Computed values

Al3 Co1 Ni2 in P-3m1 | r²SCAN | density of states within about 0.2 eV of the Fermi level: 0.644 states/eV per atom | Drude plasma energy (mean over directions): 5.666 eV | Drude plasma energy (in the basal plane): 5.654 eV | Drude plasma energy (along c): 5.689 eV | resistivity times mean free path, ρλ (mean over directions): 7.877 10⁻¹⁶ Ω m² | resistivity times mean free path, ρλ (in the basal plane): 7.862 10⁻¹⁶ Ω m²
TiNb2RuN4 in P-3m1, on the lattice of TiMo2RuN4 | LDA | density of states within about 0.2 eV of the Fermi level: 0.574 states/eV per atom
Sb1 Sc2 Se1 in P-6m2 | GGA-PBEsol | density of states within about 0.2 eV of the Fermi level: 0.496 states/eV per atom | mean Fermi velocity: 4.053 10⁵ m/s | shear modulus (Hill average): 45.60 GPa | Young's modulus (Hill average): 114.3 GPa | elastic constant C11: 114.4 GPa | elastic constant C12: 43.26 GPa
Au1 Ba1 Ge2 in R-3m | r²SCAN | density of states within about 0.2 eV of the Fermi level: 0.294 states/eV per atom | mean Fermi velocity: 7.007 10⁵ m/s | Drude plasma energy (mean over directions): 4.054 eV | Drude plasma energy (in the basal plane): 4.262 eV | Drude plasma energy (along c): 3.601 eV | resistivity times mean free path, ρλ (mean over directions): 22.19 10⁻¹⁶ Ω m²
MoPt in Pmma, -0.8% biaxial strain in the (010) plane | AM05 | density of states within about 0.2 eV of the Fermi level: 0.746 states/eV per atom | mean Fermi velocity: 3.641 10⁵ m/s | energy relative to the unstrained cell: 4.017 meV/atom | mean in-plane stress, positive in tension: -5.284 GPa
Mo1 Pd1 Ti4 in P4/mmm | GGA-PBEsol | density of states within about 0.2 eV of the Fermi level: 1.235 states/eV per atom | Drude plasma energy (mean over directions): 4.132 eV | Drude plasma energy (in the basal plane): 4.649 eV | Drude plasma energy (along c): 2.827 eV | resistivity times mean free path, ρλ (mean over directions): 9.175 10⁻¹⁶ Ω m² | resistivity times mean free path, ρλ (in the basal plane): 7.261 10⁻¹⁶ Ω m²
Si2Ge3C in Imm2 | SCAN | density of states within about 0.2 eV of the Fermi level: 0.027 states/eV per atom
Au3 Nb1 in P63/mmc, lattice fixed to that of NbPd3 | r²SCAN | density of states within about 0.2 eV of the Fermi level: 1.002 states/eV per atom
Ag5 In1 in R32 | r²SCAN | density of states within about 0.2 eV of the Fermi level: 0.270 states/eV per atom
Nb1 Ni1 in P21/m | LDA | density of states within about 0.2 eV of the Fermi level: 1.048 states/eV per atom | mean Fermi velocity: 3.207 10⁵ m/s
Ag2 Co3 Cu3 in P3m1 | LDA | density of states within about 0.2 eV of the Fermi level: 0.734 states/eV per atom | spin polarisation near the Fermi level: -54.31 % | largest spin moment on one atom: 1.587 μB
La1 Pt4 Zn2 in I4/mmm | r2SCAN+rVV10 | density of states within about 0.2 eV of the Fermi level: 0.450 states/eV per atom
Ta2CuCS2 in P3m1 | HSE | density of states within about 0.2 eV of the Fermi level: 0.162 states/eV per atom
Al4 W3 in I4/mmm, lattice fixed to that of W3Si4 | HSE | density of states within about 0.2 eV of the Fermi level: 0.487 states/eV per atom
tetragonal MoO2, under +3.6% shear between [110] and [001] | r²SCAN | density of states within about 0.2 eV of the Fermi level: 0.209 states/eV per atom | spin polarisation near the Fermi level: 100 % | largest spin moment on one atom: 1.370 μB | energy relative to the unstrained cell: 4.822 meV/atom | shear stress: 3.759 GPa
hcp Cu | LDA+SOC | density of states within about 0.2 eV of the Fermi level: 0.326 states/eV per atom | mean Fermi velocity: 9.934 10⁵ m/s
Nb1 Ta2 W2 in I4mm | r²SCAN | density of states within about 0.2 eV of the Fermi level: 0.855 states/eV per atom | Drude plasma energy (mean over directions): 7.186 eV | Drude plasma energy (in the basal plane): 7.625 eV | Drude plasma energy (along c): 6.216 eV | resistivity times mean free path, ρλ (mean over directions): 6.403 10⁻¹⁶ Ω m² | resistivity times mean free path, ρλ (in the basal plane): 5.621 10⁻¹⁶ Ω m²
Si1 Ta2 in P-3m1, under biaxial strain of -2% in the (10-10) plane | LDA | density of states within about 0.2 eV of the Fermi level: 0.432 states/eV per atom | mean Fermi velocity: 5.108 10⁵ m/s
Ti4CuInN2 in P-6m2 | HSE | density of states within about 0.2 eV of the Fermi level: 0.386 states/eV per atom
Ag3 Al4 Cu1 in P4/mmm | LDA | density of states within about 0.2 eV of the Fermi level: 0.357 states/eV per atom
Ga1 N1 P1 Sb1 in P3m1, lattice fixed to that of GaAlNP | GGA-PBEsol | density of states within about 0.2 eV of the Fermi level: 0.247 states/eV per atom
Cd1 Zr5 in P4/mmm | WC | density of states within about 0.2 eV of the Fermi level: 1.177 states/eV per atom
D022 VAl3 in I4/mmm, -0.5% biaxial strain in the (110) plane | GGA-PBEsol | density of states within about 0.2 eV of the Fermi level: 0.248 states/eV per atom | mean Fermi velocity: 2.012 10⁵ m/s | energy relative to the unstrained cell: 0.754 meV/atom | mean in-plane stress, positive in tension: -1.706 GPa
V2Al in I4/mmm | HSE | density of states within about 0.2 eV of the Fermi level: 0.492 states/eV per atom | mean Fermi velocity: 4.566 10⁵ m/s | shear modulus (Hill average): 106.0 GPa | Young's modulus (Hill average): 262.3 GPa | elastic constant C11: 286.9 GPa | elastic constant C12: 134.3 GPa
PdGe in P213, at 10 GPa | HSE | density of states within about 0.2 eV of the Fermi level: 0.239 states/eV per atom
ordered Al0.25In0.75Se in Pm-3m, lattice fixed to that of AlIn3Te4 | MVS | density of states within about 0.2 eV of the Fermi level: 0.511 states/eV per atom
Co4 Fe1 Mn1 in P6/mmm, [0001] axis strained by +2.4%, remaining dimensions unchanged | OFR2 (remark: doubtful) | density of states within about 0.2 eV of the Fermi level: 0.866 states/eV per atom | spin polarisation near the Fermi level: -46.36 % | largest spin moment on one atom: 3.320 μB
C1 Fe2 Si2 Y2 in C2/m, external pressure of 1.5 GPa | rMS-RPBEl | density of states within about 0.2 eV of the Fermi level: 0.436 states/eV per atom
Nb1 Si2 Ti2 in P4/mbm, uniaxially strained by -1.5% along [110] | r²SCAN | density of states within about 0.2 eV of the Fermi level: 0.445 states/eV per atom | energy relative to the unstrained cell: 3.191 meV/atom | uniaxial stress, positive in tension: -4.358 GPa
δ1-MoN | HSE | density of states within about 0.2 eV of the Fermi level: 0.418 states/eV per atom | mean Fermi velocity: 8.264 10⁵ m/s
Si6 Ti1 V1 W1 in P2 | GGA-PBEsol | density of states within about 0.2 eV of the Fermi level: 0.414 states/eV per atom | shear modulus (Hill average): 154.7 GPa | Young's modulus (Hill average): 365.2 GPa | Poisson's ratio (Hill average): 0.181 | longitudinal speed of sound in a polycrystal: 7.925 km/s | transverse speed of sound in a polycrystal: 4.947 km/s
In1 P1 in P-6m2 | r²SCAN | density of states within about 0.2 eV of the Fermi level: 0.459 states/eV per atom | mean Fermi velocity: 8.620 10⁵ m/s | energy relative to the zinc blende structure: 487.8 meV/atom